Calculations on the (001) surface of In3GaBi4 (space group I-42m) (14.7 Å film) with DFT (PBEsol) (remark: doubtful) yield a density of states N(E) averaged over approximately EF ± 0.2 eV of 0.259 states/eV per atom.

With PET-OMat-S (machine-learned potential), we obtain for the (11-20) surface of NbAl (space group P-6m2) (8.8 Å film) a surface energy of 1.68 J/m².